Calculated properties

ZrSiO4 (I41/amd), interstitial N; r2SCAN (remark: the spin is unsure; a lower state may be missing; this charge state isn't settled); on-site magnetic moment of N in the +4 charge state, integrated over the PAW sphere 0.31 Bohr magnetons; on-site magnetic moment of N in the 0 charge state, integrated over the PAW sphere 0.42 Bohr magnetons